NiSi2 (Fm-3m), fluorite-type structure, in tension along [111], other stresses relaxed
functional: r²SCAN
volume change (at 1% tensile strain): 0.5 %
volume change (at 2.5% tensile strain): 1.3 %
volume change (at 5% tensile strain): 2.3 %
volume change (at 7.5% tensile strain): 3.3 %
volume change (at 10% tensile strain): 4.6 %
volume change (at 12.5% tensile strain): 5.9 %